[WC] La2Au3Sb (Pmm2), neutral Sb vacancy, under +1% of biaxial strain in the (001) plane (on the ordered crystal's own axes), 24-atom cell: DOS within ~0.4 eV of EF = 0.609 states/eV per atom
[r²SCAN] Si2CGe (Pmm2, No. 25), point defect O_C, 1 out of 8: DOS within ~0.4 eV of EF = 0.060 states/eV per atom
[LDA] Sn4As3P (Pm-3m, No. 221), point defect Al_Sn (next to 6 As), 1 out of 16: substitution energy = -0.3 eV
[PBE+D3(BJ)] In2Al5AsSbP5 (Cm, No. 8) (remark: doubtful: it includes the strain energy of another functional's geometry): formation energy referenced to the P1 phases of In2Al5AsSb6 and In2Al5AsP6 = 20.30 meV/atom
[GGA-PBE] CoAl (R-3m), (10-11) surface, 9.3 Å film: surface energy per unit area = 1.1 J m⁻²
[HSE06@PBE] HfSeS (P3m1, No. 156), two-dimensional structure, 3-layer stack (remark: doubtful): conduction band minimum below the vacuum level = 4.7 eV
[GGA-PBEsol] Pd6GeSi2 (P-62m, No. 189), (10-10)-oriented surface, 5.7-Å-thick slab: electron work function = 4.8 eV
[SevenNet-0 (machine-learned potential)] C15 NaPt2, neutral point defect O_i, Pt-rich case, periodic cell with 24 atoms: formation energy E_f = -0.5 eV